La2O14PbThW4 (space group C2/m) / r2SCAN+U / highest magnetic moment on any atom: 1.52 μB / volume magnetization μ0M: 0.31 T / energetic preference for ferromagnetism over the lowest-lying alternative ordering: 9 meV per magnetic atom